marcasite FeTe2 (Pnnm), neutral Fe vacancy, 24-atom cell
functional: r2SCAN
mean outward shift of the defect site's first shell of neighbours: 0.047 Å
largest shift of a host atom: 0.075 Å

hafnium titanium oxide HfTi3O8 (Cm)
functional: r2SCANh
computed widest gap near the Fermi level: 4.151 eV
computed gap between filled and empty levels: 4.151 eV

barium strontium chloride BaSr3Cl8 (Pm-3m)
functional: PBEsol
longitudinal speed of sound in a polycrystal: 4.098 km/s
transverse speed of sound in a polycrystal: 2.062 km/s
elastic Debye temperature: 225.3 K

Cu (copper), substitutional Al impurity (Al_Cu), 1 out of 27
functional: PBEsol
lattice constant a: 3.577 Å
mean distance from the doped site to its 12 nearest neighbours: 2.540 Å
change in volume per atom: 0.760 %

Zr2TiSnN4Cl4 (Fmm2), sheet, 2 layers
functional: PBE+D3(BJ)
cleavage energy: 0.25 J/m²

indium gallium selenide InGa3Se4 (Cm), 2D slab, 1 layer thick
functional: PBE+D3(BJ)
formation energy: -0.46 eV per atom

Pd2TeSe3 (Pc), neutral Se-on-Te antisite (Se_Te), pure-element reservoirs, 24-atom supercell
functional: PBE
remark: doubtful: it includes the strain energy of another functional's geometry
formation energy: -0.15 eV

antifluorite diberyllium boride (111), 7.9 Å slab
functional: RPBE
remark: doubtful: it includes the strain energy of another functional's geometry
surface energy: 2.09 J/m²